Simulation summary

HfO2 on Al2O3 (both amorphous), O atom (bonded to 2 Al at 1.81 to 1.84 Å and 1 Hf at 2.10 Å; 0.5 Å into the amorphous HfO2 from the interface) in a stack by DFT-HSE06 (remark: one small model of the interface) => O IAO charge (ground state) -0.86 e
Al2O3 on InGaZnO4 (both amorphous), O atom (bonded to 1 C at 1.39 Å, 1 Al at 1.99 Å and 1 Ga at 2.18 Å; bonded to the added C; 0.2 Å into the amorphous InGaZnO4 from the interface) at C on O's site with added H (charge +3; 0.3 Å into the amorphous InGaZnO4 from the interface) in a stack by DFT-HSE06 (remark: one small model of the interface; includes a wider rearrangement of the stack; atoms move off their sites; a lower structure may be missing) => O IAO charge (ground state) -0.57 e